r2SCAN gives Ba2AuIn3Sn4 [P-4m2] an absorption of a small sphere in water (400 to 700 nm) of 14 μm²/μm³ and an absorption of a small sphere in water (700 to 1350 nm) of 4.7 μm²/μm³.
r²SCAN+U gives Zn3CoO4 [Pmn21] a largest spin moment within a sphere of 2.50 μB and a best other order less best altermagnet of -1.1 meV per magnetic atom.
r2SCAN predicts that Sc6C2Bi3 [I4/mmm] has a bulk modulus of 76 GPa.
r2SCAN gives ordered TiTa0.5Nb0.5 [P4/mmm] a width of hyperbolic range of 0.00 eV and a mean interband ε2 from 800 to 2500 nm of 47.
r2SCAN predicts that La4NiSn3 [Pmm2] has a mean Bader basin volume (La) of 26.7 Å³, a mean Bader basin volume (Ni) of 26.2 Å³ and a mean Bader basin volume (Sn) of 36.5 Å³.
r2SCAN gives vanadium diantimonide [I4/mcm] a colour CIELAB (L*) of 79, a colour CIELAB (a*) of -1, a colour CIELAB (b*) of -2 and a colour CIELAB (C*) of 2.
r2SCAN gives La4Mg [I4/mmm] a log moment slope with log volume of 1.38 and a hydrostatic bulk modulus of 26.9 GPa.
r2SCAN gives ScIn5 [Cmmm] an interband ε2 (0.5 eV) of 129, an interband ε2 (0.75 eV) of 102, an interband ε2 (1 eV) of 72, an interband ε2 (1.25 eV) of 52, an interband ε2 (1.5 eV) of 40 and an interband ε2 (2 eV) of 27.